Computed values

DFT-HSE06 predicts that a single absorbed water molecule in amorphous Ga2O3 (as H2O or 2 OH) (at a site beside a void where it rests at charge 0 as two hydroxyls, with O bonded to Ga at 1.82 Å, Ga at 2.08 Å, and O bonded to Ga at 1.88 Å, Ga at 1.98 Å) (remark: a learned potential made the glass; not checked against measurements, and a related check on crystals missed; one site in one model) has an energy as two hydroxyls less that as the whole molecule of -0.39 eV.